Formula, Symmetry, System, Method, Remark, Result
"amorphous mixed oxide of indium, gallium and zinc in the atomic proportions 2:1:1", -, "In atom (bonded to 6 O; to 5 O without the defect; 2.89 Å from the defect) at interstitial H (charge -1; as H on metal; nearest metals In at 1.9 Å, In at 1.9 Å, In at 2.9 Å, Zn at 3.3 Å and Ga at 3.4 Å)", r²SCAN, "not checked against measurements; a learned potential made the glass; usually not the lowest form at this charge; without the cell's charged background, about 0.2 eV higher per unit of positive charge; with the core hole its sign may differ", initial-state contribution to the In 1s binding energy shift from the average over In atoms in the defect-free film 0.16 eV; change in the atom's initial-state In 1s binding energy on introducing the defect -0.26 eV
amorphous Al2O3 film on amorphous InGa3Zn2O8, -, O atom (bonded to 3 Al at 1.77 to 1.87 Å; 2.4 Å from the defect's centre; 5.3 Å into the amorphous Al2O3 from the interface) at an O vacancy (charge 0; 5.2 Å into the amorphous Al2O3 from the interface) in a stack, r2SCAN ΔSCF on HSE06 geometries, atoms' shifts narrowly missed their lab check; one small model of the interface, "ΔBE (O 1s, same atom, with defect minus without) -0.04 eV"
CH2C(O)CHCCH on the (110) surface of molybdenum, -, -, rev-vdW-DF2, this method missed its lab check, "E_form (ref. CH4(g), H2O(g), H2(g)) 2.88 eV"
polar orthorhombic Hf0.5Zr0.5O2 (space group Pca2_1) with 6.25% of the cations replaced by In and 6.25% by Ta, -, "stress-free, one quasi-random Hf14Zr14In2Ta2O64 cell, lowest unconstrained path found for polarization reversal in 32 formula units", GGA-PBEsol, not checked against measurements, ΔEsw (switching barrier) 49.6 meV per formula unit
alpha-quartz SiO2, P3221, "As on Si's site next to interstitial F, charge -1, spin 1/2, about C1 symmetry, nucleus: O with 1 Si at 1.59 Å and 1 As at 1.85 Å, 1.85 Å from the atom with the most spin", HSE, "this charge is never the stable one; the sign means little, as η is near 1", e²qQ/h for ¹⁷O -5.49 MHz; asymmetry parameter η 0.91
gaseous TeOF3⁺, -, "triplet, cation of: trifluorooxotellurium", r2SCAN-D4//ωB97X-D3(BJ), a ground state's spin is unsure, S–T gap E_singlet − E_triplet (without ZPVE) -0.03 eV
short-circuited capacitor of tetragonal P4mm BaTiO3(001) with Ir-terminated IrAl(001) electrodes, -, "16 cation planes thick, ending in TiO2 below and BaO above, CsCl-type IrAl strained to fit the film, abrupt single-domain model, polarized away from the top interface, planes counted from the interface that the polarization points away from", r2SCAN+rVV10, not checked against measurements; the electrode is strained by up to 6.2%, mean Bader charge per cation in cation plane 7 1.56 e; mean Bader charge per cation in cation plane 8 2.28 e; mean Bader charge per cation in cation plane 9 1.56 e; mean Bader charge per cation in cation plane 10 2.28 e; mean Bader charge per cation in cation plane 11 1.56 e; mean Bader charge per cation in cation plane 12 2.28 e
SnO2 (P42/mnm) with a substitutional tungsten concentration of 1.7×10²¹ cm⁻³ (6.25% of the tin positions), -, "periodic array of neutral dopants, at the undoped r2SCAN lattice, no spin-orbit coupling", LAK on r2SCAN geometries, "not checked against measurements; dopant states pin the Fermi level, so the carrier count is an estimate", electron–dopant scattering potential (rms matrix element × cell volume) for states 0.82 Å⁻¹ apart and 1.90 eV from the band edge 62 eV Å³
gas-phase reaction WF6 + cyclo[OSiH2OSiH2] → W(OSiH2OSiH2F)F5, -, second reactant: a molecular model of a siloxane ring of two Si; surface modeled: silica, ωB97M-V//ωB97X-D3(BJ), -, Eckart tunneling correction factor for the highest transition state at 100 °C 1; Eckart tunneling correction factor for the highest transition state at 200 °C 1; Eckart tunneling correction factor for the highest transition state at 300 °C 1; Eckart tunneling correction factor for the highest transition state at 400 °C 1
LuAg4, I4/m, r2SCAN structure, r2SCAN+SOC + Boltzmann transport with a constant mean free path, the same calculation in r2SCAN missed its lab check, apparent carrier density 1/(e·abs(⟨RH⟩)) at 295 K 2.89 ×10²² cm⁻³; ratio of Hall mobility to mean free path (in nm) at 295 K 1.38 cm² V⁻¹ s⁻¹
aqueous oxidation of the Si-B bond of SiH2(OH)-BH3⁻ (a cluster model of boron-doped silicon) by HO2⁻, -, "3 further explicit waters, etchant at 1 mol/L, one-step oxidation", LC-ωPBE-D3(BJ)/SMD//B3LYP-D4, this method missed its lab check; the change with temperature is unreliable; continuum solvation is poor at so high a charge, log10 of the per-bond transition state theory rate in s⁻¹ at 80 °C in 1 M etchant -4.9
dimerized Si(100) (2×1) carrying 1.7 F atoms/nm² on former H sites of an adlayer of one H per dimer atom, -, "recoil ejection of SiF from the surface, kick along the outward normal to the group SiF as a whole, which has 3 Si-Si bonds to the surface and whose Si lies 1.51 Å below the highest atom, 1.18 nm² cell at 0 K, one trajectory after a recoil of 8.683 eV", r2SCAN molecular dynamics, -, force pulling the SiF fragment back toward the surface at 101.8 fs 0.90 eV/Å; force pulling the SiF fragment back toward the surface at 128.8 fs 0.47 eV/Å
magnesium monoxide, #225, "indium at an interstitial site (In_i), in the lowest form on its migration path", GGA-PBEsol, a rival form or path lies close; not checked against measurements, "relaxation volume of the defect with charge +1, electron chemical potential at the VBM 38.7 Å³; relaxation volume at charge +1, Fermi level at the bottom of the conduction band 48.4 Å³"
fragmentation of a free CrF molecule into Cr⁺ + F⁻ by inelastic electron scattering, -, -, B2GP-PLYP-D3(BJ)//ωB97X-D3(BJ), not checked against measurements, thermochemical threshold at 0 K 8.24 eV
the gas-phase reaction VOCl3 → VOCl2 + Cl, -, -, a collision-limit estimate on r2SCAN-D4//PBE0-D3(BJ), not checked against measurements, "log10 k∞ (s⁻¹), upper bound, 200 °C -21.9; log10 k∞ (s⁻¹), upper bound, 300 °C -15.0; log10 k∞ (s⁻¹), upper bound, 400 °C -10.2"
gas-phase dissociative electron attachment e⁻ + AlMe3(NH3) → AlMe2(NH3)⁻ + CH3, -, -, CCSD(T)//ωB97X-D3(BJ), not checked against measurements, thermochemical threshold at 0 K 3.27 eV
gas-phase dissociative electron attachment e⁻ + TiCl3(OSiMe3) → TiCl2(OSiMe3)⁻ + Cl, -, -, B2GP-PLYP-D3(BJ)//ωB97X-D3(BJ), not checked against measurements, thermochemical threshold at 0 K 2.76 eV
gas-phase protonolysis TS for GeH4 + HI → GeH3I + H2, -, singlet path, ωB97X-D3(BJ), -, H–H distance of the bond being formed 0.87 Å; Mayer bond-order index for the developing H-H bond 0.53
monoclinic zirconium(IV) oxide, -, "substitutional boron on the zirconium site (B_Zr), charge -1, B relaxed off the site, like an interstitial beside a vacancy, no free-carrier scattering, 1e20 defects/cm³", r2SCAN + T-matrix and Boltzmann transport, this method missed its lab check on dopants that give free carriers; the defect's scattering is probably a little low; the host's anharmonic force constants fit less well than usual, mean phonon-defect scattering rate τ⁻¹ at a frequency of 1.5 THz 7.9 ns⁻¹; mean phonon-defect scattering rate τ⁻¹ at a frequency of 2 THz 26 ns⁻¹; mean phonon-defect scattering rate τ⁻¹ at a frequency of 3 THz 110 ns⁻¹; mean phonon-defect scattering rate τ⁻¹ at a frequency of 4 THz 140 ns⁻¹; mean phonon-defect scattering rate τ⁻¹ at a frequency of 6 THz 180 ns⁻¹; mean phonon-defect scattering rate τ⁻¹ at a frequency of 8 THz 190 ns⁻¹
"aqueous conversion of [Ce(OH)3(H2O)3] (distorted octahedral, doublet) to [Ce(OH)3(H2O)2] (trigonal bipyramidal, doublet)", -, balanced by liquid water, r2SCAN-D4/SMD//B3LYP-D4 with no outer waters, "not checked against measurements; Ce's f orbital was held fixed, which can move it by several kJ/mol", ΔG° at 25 °C -1.1 kJ mol⁻¹
"amorphous mixed oxide of indium, gallium and zinc in the atomic proportions 1:3:6", -, "O atom (bonded to 1 Ga and 2 Zn; 3.43 Å from the defect) at an O vacancy (charge +2; the missing O was bonded to 1 Ga and 3 Zn; nearest metals Zn at 2.1 Å, Zn at 2.4 Å, Ga at 2.5 Å, Ga at 2.9 Å and Zn at 3.2 Å)", r²SCAN, such values missed their lab check; a learned potential made the glass; the structure isn't a minimum in HSE06; includes a lasting rearrangement of the glass, NQCC C_Q for ¹⁷O 3.75 MHz; electric field gradient asymmetry parameter 0.76
Cu-site S at the symmetric tilt grain boundary with (101) boundary plane and [010] tilt axis in θ-CuAl2, -, one solute atom per 0.92 nm², r²SCAN, not checked against measurements; a lower structure of the clean boundary exists, "change in ideal work of separation per segregant atom, Rice-Wang thermodynamic model, segregant at its most favourable site on either fracture surface (negative if embrittling) -1.89 eV; segregation-induced change in ideal work of fracture per unit area, solute at its most stable site on either fracture surface -0.33 J/m2; solute segregation energy to the free surface of CuAl2, substitutional bulk reference, most favourable site on either fracture surface (negative favours segregation) -2.44 eV"
hydrogenated amorphous silicon carbonitride (SiCN:H) with 21% H (modelled as Si46N32C26H28), -, "one Ne atom, at one cell's bottleneck, in a ring of 6 Si, 3 C and 3 N atoms, centred 1.47 Å from the nearest atom of the undisturbed glass, closest contact Ne to H 1.87 Å", PBE0-D3(BJ) on r2SCAN+rVV10 geometries, not checked against measurements; the glass is a bond-switching model, "activation energy of permeability (peak of the lowest-barrier path across the glass, gas-phase reference) 2.05 eV; migration barrier from the lowest-energy site to the highest saddle point on the most favorable path through the glass 2.09 eV"
In1 Ir1 Li2, #216, -, HSE, not checked against measurements, ρ₀λ figure of merit in the constant-mean-free-path approximation 11.3 ×10⁻¹⁶ Ω m²